First-principles data

formula; system; method; remark; shortest Ti-O distance (Ti with 6 neighbors) [Å]; longest Ti-O distance (Ti with 6 neighbors) [Å]; Ti-F distance (Ti with 6 neighbors) [Å]
monolayer TiOF₂ (NbOI₂ type); polar input structure, geometry optimized; r2SCAN+rVV10; "not checked against measurements; the polar form is unstable; another form is lower than the polar one"; 1.68; 2.05; 1.97